DFT results

AuAgAl intermetallic (R3m, No. 160) | DFT-PBEsol | lattice parameter a 2.966 angstrom | lattice constant c 19.38 angstrom | density 11.19 g/cm3 | mean nearest-neighbour (NN) spacing 2.662 angstrom | shortest center-to-vertex distance in the Al coordination polyhedron 2.641 angstrom | maximum first-shell bond length around aluminum 2.966 angstrom
AlAsGaP (Pmm2, No. 25), under an applied pressure of 3 GPa | DFT-PBEsol | lattice parameter a 3.886 angstrom | unit-cell parameter b 3.889 angstrom | lattice constant c 5.493 angstrom | density 4.052 g/cm3 | mean nearest-neighbour (NN) spacing 2.366 angstrom | shortest center-to-vertex distance in the P coordination polyhedron 2.351 angstrom
Pb2Cd3ZnSe6 (P4/mmm), at 1 GPa | DFT (r2SCAN) | lattice parameter a 4.141 angstrom | lattice constant c 16.96 angstrom | density 7.369 g/cm3 | mean nearest-neighbour (NN) spacing 2.757 angstrom | shortest center-to-vertex distance in the Pb coordination polyhedron 2.928 angstrom | maximum first-shell bond length around lead 2.999 angstrom
lanthanum lutetium oxide (LaLuO₃) (C2/m, No. 12) | DFT (r2SCAN) | lattice parameter a 13.43 angstrom | unit-cell parameter b 3.823 angstrom | lattice constant c 6.461 angstrom | density 8.161 g/cm3 | mean nearest-neighbour (NN) spacing 2.265 angstrom | interaxial angle β in the conventional cell 117.4 deg
HfTaSe4 (P2/m) | PBE+D3(BJ) | lattice parameter a 6.088 angstrom | unit-cell parameter b 3.561 angstrom | lattice constant c 6.193 angstrom | density 8.353 g/cm3 | mean nearest-neighbour (NN) spacing 2.613 angstrom | interaxial angle β in the conventional cell 90.05 deg
MoS₂Te₂Ti (P6̄m2, No. 187), +0.75% (0001) biaxial strain | PBE+D3(BJ) | lattice parameter a 3.427 angstrom | lattice constant c 12.36 angstrom | density 6.119 g/cm3 | mean nearest-neighbour (NN) spacing 2.584 angstrom | shortest center-to-vertex distance in the S coordination polyhedron 2.461 angstrom | maximum first-shell bond length around sulfur 2.461 angstrom
NbSSe (P-6m2), +0.5% uniaxial strain along [1-100] | PBE+D3(BJ) | lattice parameter a 3.369 angstrom | lattice constant c 12.19 angstrom | density 5.671 g/cm3 | mean nearest-neighbour (NN) spacing 2.529 angstrom | shortest center-to-vertex distance in the S coordination polyhedron 2.476 angstrom | maximum first-shell bond length around sulfur 2.480 angstrom
niobium ruthenium iridium oxide (NbRu₂IrO₈) (Cmm2, No. 35), uniaxial strain ε = -1% along [001] | DFT (LDA) | lattice parameter a 6.438 angstrom | unit-cell parameter b 6.564 angstrom | lattice constant c 5.987 angstrom | density 8.076 g/cm3 | mean nearest-neighbour (NN) spacing 1.943 angstrom | shortest center-to-vertex distance in the Ru coordination polyhedron 1.908 angstrom
AsGa₄PSb₂ (P1, No. 1) | DFT-PBE | lattice parameter a 7.243 angstrom | unit-cell parameter b 8.379 angstrom | lattice constant c 8.385 angstrom | density 5.024 g/cm3 | mean nearest-neighbour (NN) spacing 2.492 angstrom | shortest center-to-vertex distance in the Ga coordination polyhedron 2.408 angstrom
AlB5N6 (Amm2) | rev-vdW-DF2 | lattice parameter a 6.421 angstrom | unit-cell parameter b 2.594 angstrom | lattice constant c 13.77 angstrom | density 2.390 g/cm3 | mean nearest-neighbour (NN) spacing 1.477 angstrom | shortest center-to-vertex distance in the B coordination polyhedron 1.379 angstrom
C₅Ge₃Si₅Sn₃ (R3m, No. 160) | DFT-PBE | lattice parameter a 3.592 angstrom | lattice constant c 71.70 angstrom | density 4.815 g/cm3 | mean nearest-neighbour (NN) spacing 2.094 angstrom | shortest center-to-vertex distance in the C coordination polyhedron 1.886 angstrom | maximum first-shell bond length around carbon 2.236 angstrom
Hg₆O₇Si₂, sheet, +1.2% uniaxial strain along the shortest lattice vector | DFT-PBE | lattice parameter a 5.814 angstrom | unit-cell parameter b 9.719 angstrom | mean nearest-neighbour (NN) spacing 1.836 angstrom | height difference Δz between the highest and lowest atoms 4.404 angstrom | shortest center-to-vertex distance in the Hg coordination polyhedron 2.110 angstrom | maximum first-shell bond length around mercury 2.134 angstrom
BiCoO₂S (Pmm2, No. 25) | rev-vdW-DF2 | lattice parameter a 3.577 angstrom | unit-cell parameter b 4.246 angstrom | lattice constant c 4.906 angstrom | density 7.398 g/cm3 | mean nearest-neighbour (NN) spacing 2.053 angstrom
TiSi5C6 (P3m1), -0.5% uniaxial strain along [11-20] | DFT-PBEsol | lattice parameter a 3.111 angstrom | lattice constant c 15.46 angstrom | density 3.346 g/cm3 | mean nearest-neighbour (NN) spacing 1.899 angstrom | shortest center-to-vertex distance in the Ti coordination polyhedron 1.977 angstrom | maximum first-shell bond length around titanium 2.060 angstrom
Ge₃SiSn₂ (P3m1, No. 156), -1.5% (0001) biaxial strain | DFT (r2SCAN) | lattice parameter a 4.123 angstrom | lattice constant c 20.85 angstrom | density 5.231 g/cm3 | mean nearest-neighbour (NN) spacing 2.521 angstrom | shortest center-to-vertex distance in the Sn coordination polyhedron 2.555 angstrom | maximum first-shell bond length around tin 2.666 angstrom
WMoRu6 (P-6m2), +1% biaxial strain in the (0001) plane | DFT-PBEsol | lattice parameter a 5.493 angstrom | lattice constant c 4.291 angstrom | density 13.12 g/cm3 | mean nearest-neighbour (NN) spacing 2.667 angstrom | shortest center-to-vertex distance in the W coordination polyhedron 2.670 angstrom | maximum first-shell bond length around tungsten 2.747 angstrom